Calculated properties

At the HSE06 level, MgZnPtO4 (space group Imma) shows a theoretical least direct gap of 2.73 eV, a theoretical band gap with spin-orbit coupling of 2.79 eV, a density of 7.54 g/cm³ and an energy above competing phases of -26 meV/atom. At the HSE06 level, HgZn15Ga2Al2S16Cl12 (space group P-4) shows a theoretical band gap of 2.72 eV.